According to PBEsol, grain boundary diffusion of Mn along the Σ5 (210)[001] symmetric tilt grain boundary in fcc Cu (remark: the same calculation in r2SCAN missed its lab check) has a segregation energy relative to the most stable site in bulk Cu (negative = favourable) of -0.17 eV.